{"compound": "ordered GeS0.25Se0.75", "space_group": "P2_1/m", "system": "2D slab, 1-layer", "method": "DFT-LDA", "remark": "doubtful: it includes the strain energy of another functional's geometry", "formation energy from the elements [eV atom⁻¹]": -0.10}
{"compound": "In4Ga4Se7Te", "space_group": "Pm", "method": "DFT-LDA", "remark": "doubtful: it includes the strain energy of another functional's geometry", "formation energy from the elements [eV atom⁻¹]": -0.46}